Calculated properties

We ran PET-OMAD-S (machine-learned potential) on trigonal CdZnSSe in P3m1, #156 (remark: without LO-TO splitting) and found that its maximum zone-center phonon frequency (no LO-TO splitting) is 275 cm⁻¹.

When cubic Sr₂HfMnO₆ in Fm3̄m, #225 is calculated with r2SCAN, the magnetic moment per atom is 0.0 μB per atom.

We ran PBEsol on In4AlAs2Sb3 in Cm and found that its atomic volume is 31 Å3/atom.

We ran PBEsol on a two-dimensional crystal of GaTe and found that its computed minimum direct band gap is 1.955 eV.